Simulation summary

Rh3Sn in P63/mmc, cell parameters taken from Ni3Sn
functional: PBEsol
electron-phonon resistivity at 300 K: 14.6 uOhm cm